With r2SCAN, we obtain for LuNiGe3 (space group Cmmm, #65) a ΔEf of -0.53 eV per atom.
With r2SCAN, we obtain for zinc-blende MnSe (space group F-43m) a D_calc of 4.46 g/cc, a formation energy with respect to competing phases of -204 meV atom⁻¹ and an atomisation energy per atom of 3.82 eV per atom. When MnSe (Fm-3m) is measured, the density is 5.45 g/cm³. When MnSe (α, Fm-3m) is measured, the cohesive energy is 697.9 kJ/mol (0 K, mass spectrometry).
With r2SCAN, we obtain for Ta4B27 (space group P-3m1, #164) (NM calculation) a D_calc of 6.41 g/cc, an atomisation energy per atom of 6.63 eV per atom and a N(EF) of 0.125 per eV per atom.
With r2SCAN, we obtain for MgNiTi4N6 (space group P2_1/m, #11) a D_calc of 4.87 g/cc, a formation energy with respect to competing phases of 58 meV atom⁻¹, an atomisation energy per atom of 5.94 eV per atom and a N(EF) of 0.24 per eV per atom.
With r2SCAN, we obtain for TcRu3 (space group P63/mmc) a net magnetic moment μ of 0.00 μB/atom.
Calculations on KCo3Ru4O12 (space group P-1) (no spin) with r2SCAN yield a ΔEf of -1.10 eV per atom.
Calculations on TiCr2Ir3 (space group P4/mmm) with r2SCAN yield a D_calc of 14.73 g/cc, a formation energy with respect to competing phases of 67 meV atom⁻¹, an atomisation energy per atom of 5.96 eV per atom and a N(EF) of 0.56 per eV per atom.
Calculations on the CsMgAlF6 (101) surface (space group Imma, #74) (another cut of the same face) with r2SCAN yield a surface energy per unit area of 0.76 J/m2.
Calculations on NaCaSb (space group F-43m, #216) with r2SCAN yield a net magnetic moment μ of 0.00 μB/atom.
With PBEsol, we obtain for the V3W2C3 (110) surface (space group I4/mmm, #139) a workfunction of 4.44 eV.
With r2SCAN+rVV10, we obtain for GeAs2Se5 (space group P2, #3) a cell volume per atom of 28.2 Å^3/atom.
Calculations on Mn2CuAl3 (space group P4/mmm, #123) with r2SCAN yield a rigidity modulus of 75 GPa and a modulus of elasticity in tension of 183 GPa.
With r2SCAN, we obtain for Cr6B (space group Cmcm, #63) a D_calc of 6.65 g/cc, a formation energy with respect to competing phases of 30 meV atom⁻¹, an atomisation energy per atom of 3.96 eV per atom and a N(EF) of 0.27 per eV per atom.
With r2SCAN+rVV10, we obtain for CsMn2SbBr2 (space group P-1) a max. atomic moment of 4.34 μB, a magnetisation μ0M of 0.00 T, an absolute spin polarisation at the Fermi level of 0.00 % and a lowest energy among non-FM spin configurations, referenced to FM of -132 meV per magnetic atom.
With r2SCAN+rVV10, we obtain for HfTa2O7 (space group C2/c, #15) a ΔEf of -3.29 eV per atom.
Calculations on CsVF3 (space group P6_3/mmc, #194) with r2SCAN+U yield a bulk modulus K of 60 GPa.
With r2SCAN, we obtain for Rb2SrBeH6 (space group Cmc2_1, #36) a D_calc of 2.37 g/cc, a formation energy with respect to competing phases of 98 meV atom⁻¹ and an atomisation energy per atom of 2.47 eV per atom.
Calculations on Mg3FeInN4 (space group Pbcn, #60) with r2SCAN yield a ΔEf of -0.53 eV per atom.
Calculations on PbAuInO5 (space group Ccce, #68) with r2SCAN+rVV10 yield a ΔEf of -1.01 eV per atom.
Calculations on CoNi (space group P-6m2, #187) (spins: c) with r2SCAN with spin-orbit coupling yield a minimum absolute energy difference ΔE between a Weyl/Dirac point and EF calculated with r²SCAN of 0.37 eV.
Calculations on Co3In7 (space group Im-3m, #229) (double counting: fixed, bands: r2scan, kelvin: 600) with r2SCAN+DMFT at 600 K with a fixed double counting yield a magnetic-ion contribution to the states at the poorer edge of the DMFT gap (0 if there is no gap or a wide band sets it) of 0.00 %.
With LDA+U, we obtain for FeAlRh2O6 (space group P-6m2, #187) a spin-spiral wave vector magnitude q from the generalized Bloch theorem of 770 ° per nm.
Calculations on layered LiTiO2 (space group R-3m) (bands: r2scan, kelvin: 600) with r2SCAN+DMFT on the frontier bands at 600 K yield an instantaneous on-site magnetic moment along a single axis from dynamical mean-field theory applied to the frontier bands of 1.01 μB.
With r2SCAN+rVV10, we obtain for ZrSnW2N6 (space group P1, #1) a ΔEf of -0.58 eV per atom.